one Sc atom on free-standing monolayer 1T-HfS2 with two S vacancies, one in each face and as close as they can be, where it lands / r²SCAN+rVV10 (remark: this method missed its lab check) / distance from the sheet's mid-plane 2.57 Å
pristine Ta-terminated θ-TaN (0001) surface, ordered monolayer of the thiol C6H6S (R-SH → RS* + ½ H2, R = phenyl) / r²SCAN+rVV10 on rev-vdW-DF2 geometries (remark: not checked against measurements; the uncoated surface has a lower, rebuilt form; a small difference, which magnifies errors; at one density or more, a ring has leant over, and binds through its carbons) / reaction energy per added molecule (on going from 3.36 to 3.84 per nm², negative if favourable) -3.1 eV / reaction energy per added molecule (on going from 3.84 to 4.48 per nm², negative if favourable) -0.8 eV
V_O defect in the interface region of GeO2 on Ge(001), 0.6 Å into the amorphous GeO2 from interface 1, total charge 0, reaction: among the atoms of Ge-Ge + HCl, a step that breaks Ge-Ge and O-H and forms Ge-Cl, Ge-O, Ge-H and Ge-O / RPBE (remark: one path at one site in one model; a more direct path may be much lower; may include a change elsewhere in the stack; not checked against measurements) / forward barrier 0.42 eV / reverse barrier 1.80 eV
amorphous In-Ga-Zn oxide (In:Ga:Zn = 3:2:1), O atom (bonded to 3 In and 1 Zn; 2.80 Å from the defect) at an O vacancy holding two H (charge 0; as two H on metals; the missing O was bonded to 2 In, 1 Ga and 1 Zn; nearest metals Zn at 1.7 Å, Ga at 2.0 Å, In at 2.8 Å, In at 2.8 Å and In at 3.2 Å) / HSE06 on r²SCAN geometries (remark: such values missed their lab check; a learned potential made the glass; includes a lasting rearrangement of the glass; the sign means little, as η is near 1) / quadrupole coupling C_Q of ¹⁷O -1.97 MHz
α-cristobalite SiO2(101) with 4.9 single silanols per nm², surface O atom (bonded to Si, and to Co of the adsorbate; 0.3 Å below the adsorbate-free surface's top heavy atom) beside the adsorbed product of the step O-Co(C5H5)* + H2S → O-Co(SH)* + CpH (earlier: CoCp2 binds at O-H and loses Cp as CpH), coverage 0.61 per nm² / r²SCAN on r²SCAN+rVV10 geometries (remark: the product may have lower forms) / Bader charge of O (ground state) -1.44 e / Bader charge of O (with the core hole, counting its charge) -0.83 e
3C-SiC [F-43m], Fe on Si's site, 3C polytype, charge -1, spin 5/2, about Td symmetry, nucleus: C with 3 Si at 1.85 Å and 1 Fe at 2.00 Å, 2.0 Å from the atom with the most spin, mean of 4 alike / r²SCAN on HSE06 geometries / net spin on the atom (in its Voronoi cell) 0.166 electrons
alpha-aluminium oxide [No. 167], F-on-O substitution paired with a Cl-on-O substitution, charge +1, spin 1/2, about C1 symmetry, nucleus: Al with 4 O at 1.77 to 2.01 Å and 1 Cl at 2.18 Å, 2.56 Å from the atom with the most spin / HSE06 (remark: this charge is never the stable one; the sign means little, as η is near 1) / quadrupole coupling eQVzz/h of ²⁷Al -6.23 MHz / field-gradient asymmetry η 0.92
hydroxylated monoclinic HfO2(001) slab carrying 7.6 bridging OH groups per square nanometer, band of the O-H stretch of weakly hydrogen-bonded OH bonded to two Hf (one mode per cell) at the reacting site before the step O-H* + O-MoO2Cl* → (O)2MoO2* + HCl (earlier: MoO2Cl2 binds at O-H and loses Cl as HCl), 1.1 nm² cell / r²SCAN+rVV10 / mean length of the stretching bonds 0.965 Å / Cartesian force constant between the bond's two atoms (along the bond) 47.5 eV/Å² / hydrogen-bond length from H to Cl 2.48 Å
a-In-Zn-O (cation ratio In:Zn = 5:1), Zn atom (neighbours O at 1.85, 1.86 and 1.94 Å; H at 1.75 Å; nearest metal In at 3.08 Å; 1.75 Å from the defect) at interstitial H (charge 0; as H on metal; nearest metals Zn at 1.8 Å, In at 2.2 Å, In at 2.8 Å, In at 3.0 Å and Zn at 3.1 Å) / r2SCAN (remark: a learned potential made the glass; the structure isn't a minimum in HSE06; the isotropic part lacks core polarization; this form is never the stable one in HSE06) / isotropic ⁶⁷Zn hyperfine coupling -59.6 MHz / principal ⁶⁷Zn hyperfine value (smallest in size) -45.3 MHz / principal ⁶⁷Zn hyperfine value (middle in size) -55.2 MHz / principal ⁶⁷Zn hyperfine value (largest in size) -78.2 MHz
SiHCl2 adsorbed on Ni-terminated δ-Ni2Si(100) (axes b < a < c) precovered with 5.7 Cl per nm², 1.05 nm² cell / rev-vdW-DF2 (remark: the layer rearranges into a higher form than its reference, and a lower one may exist) / net Bader charge on the adsorbate 0.09 e / work function change on adsorption -0.22 eV / highest harmonic wavenumber of the adsorbate 1595 cm-1
hafnium zirconate (HfZrO4) [No. 7], Sc-on-Hf substitution paired with a N-on-O substitution, polar orthorhombic phase, Hf and Zr in alternate (001) planes, charge +2, on the O site with 2 Hf at 2.04 to 2.13 Å and 1 Zr at 2.17 Å / r2SCAN / Bader charge of Zr (one atom 3.7 Å from the defect's centre) 2.68 e / Bader charge of O (one atom 4.8 Å from the defect's centre) -1.32 e / Bader charge of O (one atom 5.0 Å from the defect's centre) -1.33 e
Ru at the Σ3 (111)[1-10] STGB of W (bcc), substituting for W, 2.87 solute atoms per nm² / r2SCAN / shortest Ru-W distance 2.44 Å / Bader charge of the Ru solute -0.99 e / expansion normal to the boundary, relative to the clean one -0.13 Å
initially bare Mo(110), then modified (added Cl: 4.8 per nm²), recoil ejection of MoCl2 from the surface, kick along the outward normal to the group MoCl2 as a whole with ligands that it shared with its neighbours, which has 10 Mo-Mo and 4 Cl-Mo bonds to the surface and whose Mo lies 1.82 Å below the highest atom, 0.84 nm² cell at 0 K / r2SCAN / mean length of its Mo-Mo bonds to the surface (before the kick) 2.92 Å / mean length of its Cl-Mo bonds to the surface (before the kick) 2.52 Å / mean Mo-Cl bond length within the group (before the kick) 2.63 Å / total Bader charge of the group (before the kick) -0.95 e / Bader charge of the kicked Mo (before the kick) 0.25 e / mean Bader charge of the Mo bonded to it (before the kick) 0.11 e
reaction Ir(acac)(CO)2* → Ir(acac)(CO)* + CO* on Ir(211) precovered with 1.6 acac per nm², 1.82 nm² cell, acac: acetylacetonate / harmonic transition-state theory on rev-vdW-DF2 (remark: this method missed its lab check on clean surfaces' barriers; the layer rearranges into a higher form than its reference, and a lower one may exist; the layer has a lower arrangement that the search missed; the search may have missed a lower arrangement of the layer; may be too fast, as any rise to the separated fragments isn't counted) / log10 of the forward rate constant in s⁻¹ (200 °C) 12.8 / log10 of the forward rate constant in s⁻¹ (300 °C) 12.8 / log10 of the forward rate constant in s⁻¹ (400 °C) 12.8
initially clean Al(110) with 4.4 Br atoms added per nm², recoil ejection of AlBr from the surface, kick along the outward normal to the group AlBr as a whole with ligands that it shared with its neighbours, which has 7 Al-Al and 1 Br-Al bonds to the surface and whose Al lies 2.40 Å below the highest atom, 0.90 nm² cell at 0 K, one trajectory after a recoil of 2.917 eV / r²SCAN molecular dynamics / magnetic moment within the AlBr's atomic spheres (at 280.56 fs) 0.00 μB
monoclinic zirconium oxide, Ta-on-Zr substitution paired with a Cl-on-O substitution, charge +1, spin 1/2, on the O site with 3 Zr at a mean 2.09 Å, about C1 symmetry, nucleus: Zr with 7 O at 2.04 to 2.25 Å, 3.34 Å from the atom with the most spin / DD-PBE0 on HSE06 geometries (remark: not checked against measurements) / quadrupole coupling eQVzz/h of ⁹¹Zr -26.9 MHz
GaAs(110) with OH and H coadsorbed one per site on all first-layer Ga and As atoms respectively, band of the O-H stretch of hydrogen-bonded OH bonded to Ga (one mode per cell) at the reacting site after the step O-H* + MoO2Cl2 → O-MoO2Cl* + HCl, 1.4 nm² cell / PBEsol (remark: the product may have lower forms) / harmonic wavenumber 3434 cm-1
gaseous MoCp(CO)3, name: tricarbonyl(cyclopentadienyl)molybdenum / PBE0-D3(BJ)//ωB97X-D3(BJ) / adiabatic electron affinity 2.50 eV
initial complex of Ti(CH3)Cl3 with AlI3 on the gas-phase ligand-exchange pathway to TiCl3I + Al(CH3)I2, singlet / PBE0-D3(BJ)//ωB97X-D3(BJ) (remark: not checked against measurements) / enthalpy at 298 K relative to the separated reactants -63.0 kJ/mol
rutile TiO2 with 2 Ga for Ti and 1 Mo for Ti in 16 formula units, lowest arrangement found, stress-free, space group Cm, the ideal rutile cell's axes a ≤ b / PBEsol (remark: not checked against measurements; functionals disagree on whether it's polar; the cell is polar, so this may be a frozen ferroelectric's response; undoped rutile TiO2 comes out much too soft; includes local shifts around the defects) / ionic polarization from formal charges 7.1 μC/cm²
reaction Co(EtCp)2* → Co(EtCp)* + (EtCp)* on Si-terminated CoSi2(111) precovered with 16.1 Si per nm², 1.49 nm² cell / harmonic transition-state theory on optB88-vdW//rev-vdW-DF2 (remark: the same calculation in rev-vdW-DF2 missed its lab check on clean surfaces' barriers; DFT didn't follow the whole path; may be too fast, as any rise to the separated fragments isn't counted) / log10 of the forward rate constant in s⁻¹ (200 °C) -3.5 / log10 of the forward rate constant in s⁻¹ (300 °C) -0.4 / log10 of the forward rate constant in s⁻¹ (400 °C) 1.8 / log10 of the reaction probability per collision from the gas (300 °C) -4.7
Si(100)-(2×1), with one H on each dimer atom, O atom (bonded to H, and to Si of the surface) of intact adsorbed OH, coverage 0.85 per nm² / r²SCAN on r²SCAN+rVV10 geometries (remark: a bond of the surface opens) / Bader charge of O (ground state) -1.46 e / Bader charge of O (with the core hole, counting its charge) -0.88 e / adsorbate's gain of Bader electrons with the core hole (which overstates the charge transfer) 0.23
gallium(III) nitride (GaN), Fe-on-Ga substitution paired with a B-on-Ga substitution, charge 0, C1 symmetry, local vibrational mode: the 7th highest of 7, in a phonon gap / r2SCAN (remark: its lab check passed, but had no case like this) / isotope shift of the harmonic wavenumber (¹⁰B in place of ¹¹B at the defect's B) 4.2 cm-1
the aqueous cleavage of the Si-N bond of SiF3-NHSiF3 (a cluster model of silicon nitride) by acid hydrolysis with H3O⁺, 3 further explicit waters, etchant at 1 mol/L, associative path / ωB97M-V/SMD//B3LYP-D4 (remark: this method missed its lab check; probably too high, as the hydronium must stay beside the bond; ωB97M-V's Si-N barriers are far below those from measured etch rates) / Gibbs energy barrier at 25 °C (largest rise from the reactants or any minimum reached first) 49.6 kJ/mol / log10 of the Eyring rate per bond in s⁻¹ (25 °C, 1 mol/L of etchant) 4.1 / log10 of the second-order Eyring rate constant per bond in L mol⁻¹ s⁻¹ (25 °C, dilute limit) 4.1
amorphous Y2Si2O7, one H2O molecule, at one cell's bottleneck, in a ring of 3 Y, 3 Si and 6 O atoms, centred 1.95 Å from the nearest atom of the undisturbed glass, closest contact H to O 1.47 Å / transition-state theory on r²SCAN+rVV10 (remark: not checked against measurements; a learned potential made the glass; may hold only below about 10^-6 Pa; for the intact gas, which may also react with the glass; a lower path may be missing; uncertain by an order of magnitude or more; a real film may be far more permeable) / log10 of the permeability in mol/(m s Pa) (that cell's, dilute gas, 25 °C) -32.3
the reaction CHCCH(O)CHCCH* → CHCCHCH(O)CC* + H* on Rh(100) / harmonic transition-state theory on optB88-vdW//rev-vdW-DF2 (remark: the same calculation in rev-vdW-DF2 missed its lab check on barriers) / log10 of the forward rate constant in s⁻¹ (200 °C) 4.1 / log10 of the forward rate constant in s⁻¹ (300 °C) 5.8 / log10 of the forward rate constant in s⁻¹ (400 °C) 6.9 / log10 of the backward rate constant in s⁻¹ (300 °C, per site at unit coverages) 7.0
unmodified NiAl (110) surface, ordered monolayer of the thiol C12H26S (R-SH → RS* + ½ H2, R = dodecyl), 4.33 molecules per nm², 1 per cell / BEEF-vdW on rev-vdW-DF2 geometries (remark: this kind of calculation missed its lab check; such changes were mostly too negative) / change in work function on coating -1.21 eV
F_O defect in a-In-Zn-O (In/Zn = 1/1), at an O site originally bonded to Zn at 1.95 Å, In at 2.05 Å, In at 2.11 Å / HSE06 (relaxed in HSE06) (remark: a learned potential made the glass; not checked against measurements; one site in one model; includes a lasting rearrangement of the glass) / Fermi level, counted upwards from the conduction band minimum, at which the ion takes two electrons and parts into a neutral O vacancy and a distant ion (charge +1) 0.76 eV
a-In–Ga–Zn–O with cation ratio In:Ga:Zn = 10:1:1, O atom (bonded to 2 In and 1 Ga at 1.85 to 2.20 Å), defect-free, quenched sample 7 / r²SCAN with semicore states (remark: such values missed their lab check; a learned potential made the glass) / quadrupole coupling C_Q of ¹⁷O 5.26 MHz
bixbyite In2O3 [Ia-3], Mg on In's site, on the 24d site with 6 O neighbours at a mean 2.19 Å / HSE06 (remark: the host's gap may be too narrow; not checked against measurements) / transition level above valence band (+1/-1) 1.22 eV / transition level below conduction band (+1/-1) 1.39 eV
undercoordinated As atom with a dangling bond and back bonds to two Ga and one In near the interface between Al2O3 and (110) In0.5Ga0.5As, 1.0 Å into the In0.5Ga0.5As from interface 1, the upper (110) face of In0.5Ga0.5As against Al2O3, total charge 0, reaction: As• + HCl → As-Cl + H / LC-ωPBE (remark: one path at one site in one model; may include a change elsewhere in the stack; not checked against measurements) / reaction energy from separated reactants to separated products 1.65 eV
cubic copper (Cu) [No. 225], Co_Cu–F_Cu defect pair, 108-site supercell, 2.12 Å apart, on lattice sites 2.53 Å apart, sharing 2 host neighbours / RPBE on rescaled r²SCAN geometries (remark: the same calculation in r2SCAN missed its lab check on indium's pairs in Cu and Ag) / binding energy (positive if they attract) -0.001 eV